Computed values

1. CoF₂ surface with (110) orientation, vacancy left by removing a top Co atom (originally bonded to 5 F) and 2 F, in-plane supercell area: 1.25 nm2: RPBE//r2SCAN+rVV10 (remark: not checked against measurements; its electronic state is in doubt) change in energy once the other metal atoms can change sites -0.29 eV